Task: estimate the DD-r²SCANH with spin-orbit coupling result for AsPO5 in P2_12_12_1.
Answer: smallest vertical gap relative to the band gap Eg, both from DD-r2SCANH 0.02 eV

Q: What does DD-r²SCANH with spin-orbit coupling give for ordered CdTe0.25S0.75 in P-43m?
A: The smallest vertical gap relative to the band gap Eg, both from DD-r2SCANH is 0.00 eV.

Q: What does DD-r²SCANH with spin-orbit coupling give for lanthanum dititanate (La2Ti2O7) in Cmc2_1?
A: The smallest vertical gap relative to the band gap Eg, both from DD-r2SCANH is 0.15 eV.

Q: What does DD-r²SCANH with spin-orbit coupling give for NbSbO5 in C2/c?
A: The smallest vertical gap relative to the band gap Eg, both from DD-r2SCANH is 0.37 eV.

Q: What does DD-r²SCANH give for KMgBO3 in P2_13?
A: The smallest vertical gap relative to the band gap Eg, both from DD-r2SCANH is 0.15 eV.

Task: estimate the DD-r²SCANH with spin-orbit coupling result for rubidium tetraperoxotantalate (Rb3Ta(O2)4) in I-42m.
Answer: smallest vertical gap relative to the band gap Eg, both from DD-r2SCANH 0.16 eV

Task: estimate the DD-r²SCANH with spin-orbit coupling result for Mg6Ge2Si in Immm.
Answer: smallest vertical gap relative to the band gap Eg, both from DD-r2SCANH 0.31 eV

Q: What does DD-r²SCANH with spin-orbit coupling give for La3Sb5O12 in I-43m?
A: The smallest vertical gap relative to the band gap Eg, both from DD-r2SCANH is 0.02 eV.

Task: estimate the DD-r²SCANH with spin-orbit coupling result for CaFe2O4-type BaLa2O4.
Answer: smallest vertical gap relative to the band gap Eg, both from DD-r2SCANH 0.12 eV

Q: What does DD-r²SCANH with spin-orbit coupling give for SrBiO3 in P21/c?
A: The smallest vertical gap relative to the band gap Eg, both from DD-r2SCANH is 0.80 eV.

Task: estimate the DD-r²SCANH with spin-orbit coupling result for CaCd2O3 in Cmcm.
Answer: smallest vertical gap relative to the band gap Eg, both from DD-r2SCANH 0.83 eV

Task: estimate the DD-r²SCANH with spin-orbit coupling result for parsonsite (Pb2UO2(PO4)2).
Answer: smallest vertical gap relative to the band gap Eg, both from DD-r2SCANH 0.00 eV